Computed values

## Rh atom dissolved interstitially in amorphous AlN, midgap Fermi level
DFT-r2SCAN results
remark: not checked against measurements; a learned potential made the glass; no lower charge was tried
stable charge state q: -1 e

## o-HfO₂ (space group Pca2₁), fluorine–titanium complex (F_O–Ti_Hf), charge +2, spin 1/2, on the O site with 3 Hf at a mean 2.10 Å, about C1 symmetry, nucleus: O with 1 Ti at 2.10 Å, 2 Hf at 2.16 to 2.33 Å and 1 O at 2.23 Å, with the most spin
DFT-HSE06 results
remark: the electron may be partly the host's own
¹⁷O isotropic hyperfine coupling constant: -62.4 MHz
¹⁷O dipolar hyperfine coupling T (A∥ = a_iso + 2T): -93.4 MHz
oxygen-17 quadrupole coupling constant (QCC): -8.65 MHz
EFG asymmetry parameter η: 0.11
spin-up minus spin-down electron count in the atom's Voronoi cell: 0.595 electrons
s-projected spin magnetization within the atom's PAW sphere: 0.012 electrons

## buckled-dimer Si₀.₅Ge₀.₅(100)p(2×2) surface without adsorbates, Cl atom (bonded to Al; one of 2 alike) of intact adsorbed AlCl3, at a coverage of 0.82/nm²
PBEsol ΔSCF on r2SCAN+rVV10 geometries results
remark: not checked against measurements; one random arrangement of the alloy
Cl 2p3/2 binding energy shift relative to Cl bonded to Al in gas-phase AlCl₃: -2.58 eV

## clean W(110), C atom (bonded to 3 H and C; one of 2 alike) of intact adsorbed iPrOH, at a coverage of 0.88/nm²
r2SCAN ΔSCF on r2SCAN+rVV10 geometries results
remark: not checked against measurements
initial-state part of the C 1s shift (relative to C bonded to 3 H and C in gaseous iPrOH, a mean over 2 such atoms, after adding the adsorbate-free surface's work function): 1.51 eV

## the reaction RhCl(PF3)2* + Al(CH3)2* → Al(CH3)2Cl* + Rh(PF3)2* on Rh(100)
harmonic transition-state theory on rev-vdW-DF2 results
remark: this method missed its lab check on barriers; a ligand is bound by another atom than usual
log10 of the reverse rate coefficient in s⁻¹ per surface site at 300 °C, for unit coverages of the reacting species: 10.0

## Si3N4 on the polar faces of GaN, Si atom (bonded to 4 N at 1.70 to 1.89 Å; 2.8 Å from the defect's centre; 2.2 Å into the amorphous Si3N4 from the interface at the Ga face (0001) of GaN) at an N dangling bond (backed by two Si) (charge 0; spin moment 1 μB; 3.3 Å into the amorphous Si3N4 from the interface at the Ga face (0001) of GaN) in a stack
r2SCAN ΔSCF on HSE06 geometries results
remark: atoms' shifts narrowly missed their lab check; one small model of the interface; the mean of any spin-split line; the frozen core made Si's shifts 12% too large in test molecules
change in the same atom's Si 2p binding energy on introducing the defect: -0.01 eV

## decomposition of HfNCl* into HfCl* and N* over Hf/N-terminated HfN(100)
harmonic transition-state theory on r2SCAN+rVV10//rev-vdW-DF2 results
remark: the same calculation in rev-vdW-DF2 missed its lab check on barriers
log₁₀ of the forward rate constant kf (s⁻¹) at 200 °C: -23.3
log₁₀ of the forward rate constant kf (s⁻¹) at 300 °C: -17.0
log₁₀ of the forward rate constant kf (s⁻¹) at 400 °C: -12.5
log10 of the reverse rate coefficient in s⁻¹ per surface site at 300 °C, for unit coverages of the reacting species: 7.6

## gaseous Mo(CO)6, name: hexacarbonylmolybdenum
binary-encounter-Bethe (BEB) theory on G0W0 levels//ωB97X-D3(BJ) results
remark: not checked against measurements
total electron-impact ionization cross section at 70 eV: 23.2 Å²
total electron-impact ionization cross section at 100 eV: 23.5 Å²
total electron-impact ionization cross section at 200 eV: 19.8 Å²
total electron-impact ionization cross section at 500 eV: 12.2 Å²
total electron-impact ionization cross section at 1000 eV: 7.56 Å²

## bare InAs(110), surface In atom (bonded to 3 As, and to S of the adsorbate; 0.2 Å below the adsorbate-free surface's top heavy atom) beside the adsorbed product of the step H2S → SH* + H* (H2S dissociates at a bond to H), coverage 0.64 per nm²
HSE06 ΔSCF on r2SCAN+rVV10 geometries results
remark: its lab check passed, but had no case like this; its calibration, in a metal, may not carry over; the product may have lower forms
binding energy Eb of the indium 3d5/2 level with respect to the vacuum level of the surface without adsorbates (calibrated to one measured line): 448.93 eV

## reaction Si2Cl6* → 2 SiCl3* on Ni/Si-terminated NiSi(111) precovered with 5.2 Cl per nm², slab cell with a surface area of 1.16 nm²
harmonic transition-state theory on optB88-vdW//rev-vdW-DF2 results
remark: the same calculation in rev-vdW-DF2 missed its lab check on clean surfaces' barriers; the search may have missed a lower arrangement of the layer; only an estimate, as no saddle converged; may be too fast, as any rise to the separated fragments isn't counted
log₁₀ of the forward rate constant kf (s⁻¹) at 200 °C: -16.8
log₁₀ of the forward rate constant kf (s⁻¹) at 300 °C: -11.9
log₁₀ of the forward rate constant kf (s⁻¹) at 400 °C: -8.4
log10(sr) at 300 °C, with sr the reactive sticking coefficient without blocking by the layer: -23.3

## clean C54-TiSi₂(001), F atom (bonded to Ti of the surface) of reacted CF2 (split into CF (on Si and Ti) and F (on Ti)), at a coverage of 0.64/nm²
RPBE ΔSCF on r2SCAN+rVV10 geometries results
remark: not checked against measurements; the thin slab distorts; the surface is metastable, as it has a lower form; other products may be lower
F 1s BE shift (after adding the work function of the surface without adsorbates, reference: F attached to C in CF₂ vapor): -7.95 eV

## CaMgSi₂O₆ in the amorphous state, one H2O molecule
transition-state theory on PBE0-D3(BJ) on r2SCAN+rVV10 geometries results
remark: not checked against measurements; a learned potential made the glass; for the intact gas, which may also react with the glass; uncertain by an order of magnitude or more; a real film may be far more permeable; in some cells the gas reacts beyond the saddle, or a lower path may be missing, or one of the path's saddles is unconfirmed, so the barrier may be too low
base-10 logarithm of the dilute-gas permeability P in mol/(m s Pa) at 200 °C, median across 5 cells: -21.2
base-10 logarithm of the dilute-gas permeability P in mol/(m s Pa) at 400 °C, median across 5 cells: -19.7
base-10 logarithm of the dilute-gas permeability P in mol/(m s Pa) at 900 °C, median across 5 cells: -18.1

## cubic AsB (space group F-43m), substitutional yttrium on the boron site (Y_B), charge state 0, optimized geometry with off-center Y, similar to an interstitial-vacancy complex
PBEsol (partly with r2SCAN force constants) + T-matrix results
remark: not checked against measurements; from a small supercell, whose images affect the defect strongly
first (lowest) phonon-scattering resonance frequency, from phase shifts, whether sharp or broad: 2.5 THz

## SiH₃SiHSiH₃–H bond-breaking step Si₃H₈* → SiH₃SiHSiH₃* + H* on Si-terminated NbSi₂(10-12) with 7.8 CH₃ nm⁻² preadsorbed, slab cell with a surface area of 1.53 nm²
harmonic transition-state theory on RPBE//rev-vdW-DF2 results
remark: the barrier may be too high, as the path starts above the reactants' lowest state; the surface itself rearranges; the layer rearranges into a higher form than its reference, and a lower one may exist; may include a further rebuilding of the surface
log10(sr) at 300 °C, with sr the reactive sticking coefficient without blocking by the layer: -28.5

## isolated O adatom on Re(0001)
DFT-PBEsol results
remark: the same calculation in r2SCAN+rVV10 missed its lab check on barriers
Ed (hopping, easiest direction): 0.884 eV

## H-covered Si(111) with one adatom bound to each topmost Si, etch step (*Si)GeH2Cl + H2O(g) → *SiH + GeH2Cl(OH)(g) (H2O breaking the last Ge-Si back bond), A_cell = 1.15 nm²
HSE06-D3(BJ)//r2SCAN+rVV10 results
remark: its k-points omit Γ, so the gap may be too wide
vacuum-referenced energy of the slab's lowest unoccupied state after reaction and desorption of any volatile product: -3.42 eV

## gas-phase abstraction Rh(acac)3 + CH3 → Rh(CH3C(O)CHC(CH2)O)(acac)2 + CH4, acac: acetylacetonate
r2SCAN-D4//ωB97X-D3(BJ) results
remark: the same calculation in ωB97M-V missed its lab check on activation energies
enthalpy barrier at 298 K with respect to the free reactants on the doublet potential energy surface: 20.1 kJ/mol

## Ru (space group P6₃/mmc), cleavage along a (0001) plane doped with Ir at Ru sites, iridium sheet concentration 3.95/nm², equivalent to 1 in every 4 primitive planar cells, neutral supercell, split at an interlayer distance of 2.13 Å
RPBE on rescaled r2SCAN geometries results
remark: not checked against measurements
rigid ΔW_sep per Ir atom (doped minus pure crystal): -0.26 eV
peak cohesive stress in unrelaxed cleavage, approximated by the stress at r2SCAN's peak-stress opening: 34.6 GPa
relative change in cohesive strength vs. the pure crystal (estimated at the r2SCAN peak-stress separation): -0.8 %

## GaF3(01-12) with one added GaF3 unit, ligand transfer F* + SiCl2(CH3)2 → Cl* + SiFCl(CH3)2, which hands Cl to the added Ga atom (originally bonded to 6 F), 2.01 nm² cell
HSE06-D3(BJ)//r2SCAN+rVV10 results
remark: r2SCAN+rVV10 missed its lab check on barriers; a bond has opened before the start, over an unknown barrier; a higher saddle may lie on the way; a more strongly bound state lies off this path; includes a rearrangement after desorption; the barrier may be largely the molecule's release from another site
overall energy barrier, desorption included (largest energy rise from any state to any later state): 1.19 eV

## TiO₂(001) (anatase, hydroxylated, terminal OH at 4.7 nm⁻²), C atom (in CH3O; bonded to 3 H and O) of the adsorbed product of the step OH* + MeOH → OMe* + H2O, at a coverage of 0.78/nm²
r2SCAN ΔSCF on r2SCAN+rVV10 geometries results
remark: the real surface's full reconstruction is left out; the product may have lower forms
binding energy Eb of the carbon 1s level with respect to the vacuum level of the surface without adsorbates (calibrated to one measured line): 291.66 eV

## near-interface hydrogen interstitial in a-Al₂O₃/bixbyite-In₂O₃(001), 2.3 Å from interface 1 on the bixbyite In₂O₃ side, q = +1: bonded to 1 O, q = -1: bonded to 2 In
TASK results
remark: one site in one model; its depth differs with its charge; the same calculation in HSE06 missed its lab check
U_eff = E(q+1) + E(q−1) − 2E(q) at q = 0: -3.93 eV

## Si–N bond cleavage in SiF₃-NHSi(CH₃)₃ (a cluster model of SiCN) by HF together with H₃O⁺ in aqueous solution, explicit solvation by 3 extra waters, 1 molar etchant in preassociated form, associative channel
LC-ωPBE-D3(BJ)/SMD//B3LYP-D4 results
remark: this method missed its lab check
G(reactant complex) − G(separated reactants) at 25 °C: 33.8 kJ/mol
Gibbs free energy of the intermediate (adduct) relative to the separated reactants at 25 °C: -33.3 kJ/mol
relative free energy of TS2 at 25 °C (Si-N cleavage, separated reactants taken as zero): 31.1 kJ/mol
ΔG(separated reactants → product complex) at 25 °C: -76.6 kJ/mol

## wurtzite AlN (space group P6₃mc), lithium–sulfur complex (Li_Al–S_N), global-minimum configuration found for each charge state
DFT-r2SCAN results
remark: not checked against measurements
V_rel (q = -1, EF = VBM): 12.8 Å3
trace of the relaxation volume tensor for q = -1, EF at the CBM: 6.1 Å3
change in formation energy per unit tensile biaxial strain in the (001) plane for charge state -1 with the Fermi level at the valence band maximum: -364 meV/%
minimum ∂E_form/∂ε over orientations, uniaxial tension along [100] with lateral relaxation, charge state -1, Fermi level at Ev: -137 meV/%
max ∂E_form/∂ε for [100] uniaxial stress, tension positive, maximum taken over orientations, charge state q = -1, εF = VBM: -126 meV/%

## the third transition state in the aqueous cleavage of the Ge-Ge bond of Ge(OH)3-GeH3 (a cluster model of germanium) by acid hydrolysis with H3O⁺, 3 further explicit waters, etchant at 1 mol/L, associative path; at this point: 2 H transfers
ωB97M-V/SMD//B3LYP-D4 results
IAO-derived charge of the germanium center: 1.82 e
IAO charge on the leaving Ge: -0.22 e

## CTa (space group Fm-3m), tensile axis ∥ [110], all other σij = 0
DFT-r2SCAN results
remark: past the first instability in r2SCAN
true tensile stress at 40% strain: 63.1 GPa
true tensile stress at 42.5% strain: 62.2 GPa
true tensile stress at 45% strain: 61.1 GPa

## a-InGaZnO (In:Ga:Zn = 3:2:1), Ga atom (bonded to 4 O at 1.84 to 1.93 Å), no defects, quench #8
LAK on r2SCAN geometries results
remark: such values missed their lab check; a learned potential made the glass
⁷¹Ga quadrupolar coupling constant C_Q: 8.2 MHz

## rhombohedral perovskite AlLaO₃, hafnium–hydrogen complex (Hf_Al–Hᵢ), charge 0, atom: O with 1 Al at 1.85 Å, 1 Hf at 2.07 Å and 3 La at 2.33 to 3.12 Å, 2.1 Å from the defect
PBEsol ΔSCF on r2SCAN geometries results
remark: such values missed their lab check
O 1s XPS chemical shift relative to the defect-free host: -0.22 eV

## gaseous W(CO)5(thf), name: pentacarbonyl(tetrahydrofuran)tungsten
G0W0@ωB97X-D3(BJ)//ωB97X-D3(BJ) results
remark: not checked against measurements
binding energy of occupied level 7, counted from the highest, with levels of like energy grouped: 13.5 eV
binding energy of occupied level 8, counted from the highest, with levels of like energy grouped: 13.5 eV
binding energy of occupied level 9, counted from the highest, with levels of like energy grouped: 14.3 eV
binding energy of occupied level 10, counted from the highest, with levels of like energy grouped: 15.2 eV
binding energy of occupied level 11, counted from the highest, with levels of like energy grouped: 15.2 eV
binding energy of occupied level 12, counted from the highest, with levels of like energy grouped: 15.2 eV

## surface step CH₂NCCH* → CHCN* + CH₂* on aluminum/copper-terminated θ-CuAl₂(101)
rev-vdW-DF2 results
remark: not checked against measurements
reaction energy at infinite separation of the adsorbed species: -0.53 eV

## gaseous PH(CF3), name: hydrido(trifluoromethyl)phosphorus
binary-encounter-Bethe (BEB) theory on G0W0 levels//ωB97X-D3(BJ) results
remark: not checked against measurements
Maxwellian-averaged ionization rate coefficient at an electron temperature of 2 eV: 1e-16 m³/s
Maxwellian-averaged ionization rate coefficient at an electron temperature of 3 eV: 9.8e-16 m³/s
Maxwellian-averaged ionization rate coefficient at an electron temperature of 5 eV: 7.5e-15 m³/s
Maxwellian-averaged ionization rate coefficient at an electron temperature of 10 eV: 4.6e-14 m³/s

## InAs:Y (F-43m, N_Y = 5.6×10²⁰ cm⁻³, 3.12% of In sites), ordered neutral dopants, r2SCAN+rVV10 lattice parameters of the pristine host, spin-orbit coupling neglected
TASK on r2SCAN geometries results
remark: not checked against measurements
mean height above the valence-band top of the Y d level resonant with the conduction band: 2.78 eV
lowest energy of the yttrium d level in the conduction band, referenced to the top of the valence band: 2.63 eV
highest energy of the Y d manifold in the CB relative to the VB edge: 2.97 eV
occupancy of the Y d level in the conduction band: 0.0 %
Y character of the Y d level in the conduction band: 34 %

## dissociation of adsorbed RhF₆ into adsorbed RhF₅ and F on Al/Rh-terminated RhAl(110) with 15.8 preadsorbed Al atoms per nm², slab cell with a surface area of 1.01 nm²
optB88-vdW//rev-vdW-DF2 results
remark: the same calculation in rev-vdW-DF2 missed its lab check on clean surfaces' barriers; the surface itself rearranges; only an estimate, as no saddle converged; a reactant or product has no intact minimum
apparent activation energy relative to the gas-phase reactant: -9.91 eV